Simulation summary

When a Ga atom (bonded to 6 O at 1.91 to 2.16 Å) in amorphous multicomponent oxide with In, Ga and Zn cations in a mole ratio of 1:4:1 (pristine structure from quench run 1) is calculated with HSE06 on r2SCAN geometries (remark: such values missed their lab check; a learned potential made the glass), the C_Q(⁷¹Ga) is -9.5 MHz.
We ran scalar-relativistic PBE0 on an isolated neutral Fe–Re atom pair (lowest state found, referenced to the free atoms) (remark: not checked against measurements) and found that its interaction energy ΔE_int at 0.7 Å is 696.5 eV, its interaction energy ΔE_int at 0.8 Å is 386.5 eV and its interaction energy ΔE_int at 0.9 Å is 221.1 eV.
We ran LAK on r2SCAN geometries on an O atom (bonded to 1 In, 2 Ga and 1 Zn; 2.84 Å from the defect) at an O vacancy holding one H (charge -1; as H on metal; the missing O was bonded to 2 In, 1 Ga and 1 Zn; nearest metals Zn at 1.7 Å, Ga at 1.7 Å, In at 2.0 Å, In at 2.3 Å and Zn at 3.2 Å) in amorphous InGaZnO4 (cooled at 3 K/ps) (remark: such values missed their lab check; a learned potential made the glass; it may ionize in a larger cell; metals trap two of the electrons, and in HSE06 such forms are almost never as stable as charge +1; the sign means little, as η is near 1) and found that its C_Q (e²qQ/h) of ¹⁷O is 1.87 MHz.
When the gas-phase dissociative ionization e⁻ + GeH2(NH3) → GeH(NH3) + H⁺ + 2 e⁻ is calculated with PBE0-D3(BJ)//ωB97X-D3(BJ) (remark: not checked against measurements), the thermochemical threshold Eth(0 K) is 16.53 eV.